compound; space group; system; theory; substitutional energy [eV]
monoclinic Ca2La2Ru intermetallic; P2/m; Ni substituting for Ru, 1 in 6; r2SCAN; 0.2
orthorhombic magnesium manganese hafnium selenide (MgMnHfSe4); Imma; In substituting for Mn, 1 in 4; r2SCAN; 1.0